Calculated properties

gold selenide AuSe3 (P4/mmm, No. 123) | PBE+D4 | volume: 21.6 Å³/atom
Cu-Ga compound Cu7Ga (P2/m, No. 10) | AM05 | density of states at the Fermi level: 0.303 states/eV per atom
IrCo3GeSi3 (R3), at 4.5 GPa | SevenNet-l3i5 (machine-learned potential) (remark: without LO-TO splitting) | highest zone-center phonon frequency: 407 cm-1
ScB2N3 (C2/m, No. 12) | rev-vdW-DF2 (remark: doubtful: the cells may differ in a second way, such as a distortion that only some of them made, so their differences needn't come from the stated change) | mean electron effective mass: 1.09 m_e
ZrHfCN (P4/mmm, No. 123) | DFT-PBE | formation energy: -1.49 eV/atom
SiVP3 (Pnma, No. 62) | DFT-PBE | volume: 17.4 Å³/atom
yttrium rhenium ruthenium silicide YReRu2Si2 (Cmmm, No. 65) | DFT-PBE | volume: 16.4 Å³/atom
rhombohedral aluminum carbide | DFT-HSE06 | calculated band gap: 2.16 eV; vs measured: band gap = 2.0 eV (approximate value)